First-principles data

Calculations on AgZn$_2$AlSe$_4$ (I-42m) with r2SCAN meta-GGA yield a D$_{calc}$ of 5.10 g cm⁻³, an E$_{hull}$ (compound itself excluded from the hull) of 10 meV atom⁻¹ and a cohesive energy of 3.22 eV/atom.

Calculations on NaNi2O3 (P-3m1) with r2SCAN meta-GGA yield a D$_{calc}$ of 5.48 g cm⁻³, an E$_{hull}$ (compound itself excluded from the hull) of 31 meV atom⁻¹, a cohesive energy of 4.44 eV/atom and a DOS at the Fermi level of 0.42 per eV per atom.

With revTPSS, we obtain for B2 ruthenium monoaluminide (Pm-3m) a D$_{calc}$ of 8.04 g cm⁻³ and a DOS at the Fermi level of 0.80 per eV per atom. Measurements on RuAl (Pm-3m) find a density of 7.95 g/cm³ (B2).

With r2SCAN meta-GGA, we obtain for W$_3$Al (Pm-3n) a D$_{calc}$ of 15.63 g cm⁻³, an E$_{hull}$ (compound itself excluded from the hull) of -13 meV atom⁻¹, a cohesive energy of 6.96 eV/atom and a DOS at the Fermi level of 0.39 per eV per atom.

With r2SCAN meta-GGA, we obtain for Sn3GeO8 (Immm) a D$_{calc}$ of 6.77 g cm⁻³, an E$_{hull}$ (compound itself excluded from the hull) of 35 meV atom⁻¹ and a cohesive energy of 4.85 eV/atom.

Calculations on Sr$_2$LaSi$_4$ (Immm) with r2SCAN meta-GGA yield a D$_{calc}$ of 4.09 g cm⁻³, an E$_{hull}$ (compound itself excluded from the hull) of 21 meV atom⁻¹, a cohesive energy of 4.34 eV/atom and a DOS at the Fermi level of 0.48 per eV per atom.

With r2SCAN meta-GGA, we obtain for purple bronze TlMo$_6$O$_{17}$ a D$_{calc}$ of 4.68 g cm⁻³, an E$_{hull}$ (compound itself excluded from the hull) of -10 meV atom⁻¹, a cohesive energy of 5.57 eV/atom and a DOS at the Fermi level of 0.11 per eV per atom.

With r2SCAN+rVV10, we obtain for FeSe (iron monoselenide) (P4/nmm) (spin polarisation off) a D$_{calc}$ of 6.19 g cm⁻³, a cohesive energy of 3.83 eV/atom and a DOS at the Fermi level of 0.684 per eV per atom. As measured, FeSe (P4/nmm) has a density of 6.7 g/cm³ (300 K) and a cohesive energy of 707 kJ/mol, or 3.66 eV per atom (heats of formation).

Calculations on Zr6C2N (C2/m) with r2SCAN meta-GGA yield a D$_{calc}$ of 6.37 g cm⁻³, an E$_{hull}$ (compound itself excluded from the hull) of 49 meV atom⁻¹, a cohesive energy of 6.94 eV/atom and a DOS at the Fermi level of 0.74 per eV per atom.

Calculations on Cs$_2$HgSbBr$_6$ (Fm-3m) with r2SCAN+rVV10 yield a D$_{calc}$ of 4.84 g cm⁻³, an E$_{hull}$ (compound itself excluded from the hull) of 60 meV atom⁻¹, a cohesive energy of 2.59 eV/atom and a DOS at the Fermi level of 0.20 per eV per atom.

Calculations on Bi$_3$ScO$_6$ (R-3) with r2SCAN meta-GGA yield a D$_{calc}$ of 7.95 g cm⁻³, an E$_{hull}$ (compound itself excluded from the hull) of 59 meV atom⁻¹ and a cohesive energy of 4.66 eV/atom.

With r2SCAN+rVV10, we obtain for L12 lanthanum tristannide (Pm-3m) a D$_{calc}$ of 7.55 g cm⁻³, an E$_{hull}$ (compound itself excluded from the hull) of -9 meV atom⁻¹, a cohesive energy of 4.27 eV/atom and a DOS at the Fermi level of 0.70 per eV per atom.

Calculations on chalcopyrite lithium selenoindate with r2SCAN meta-GGA yield a D$_{calc}$ of 4.41 g cm⁻³, an E$_{hull}$ (compound itself excluded from the hull) of -72 meV atom⁻¹ and a cohesive energy of 3.31 eV/atom. Experimentally, LiInSe2 (orthorhombic, Pna21) has a density of 4.47 g/cm³.

Calculations on Y$_3$ZrO (Pm-3m) with r2SCAN meta-GGA yield a D$_{calc}$ of 5.32 g cm⁻³, an E$_{hull}$ (compound itself excluded from the hull) of 127 meV atom⁻¹, a cohesive energy of 5.34 eV/atom and a DOS at the Fermi level of 0.73 per eV per atom.

Calculations on Li$_2$Ba$_2$In (P4/mbm) with r2SCAN meta-GGA yield a D$_{calc}$ of 3.94 g cm⁻³, an E$_{hull}$ (compound itself excluded from the hull) of 113 meV atom⁻¹, a cohesive energy of 2.09 eV/atom and a DOS at the Fermi level of 0.88 per eV per atom.

Calculations on IrVO5 (Pnma) with r2SCAN+U yield a D$_{calc}$ of 5.01 g cm⁻³ and an E$_{hull}$ (compound itself excluded from the hull) of 73 meV atom⁻¹.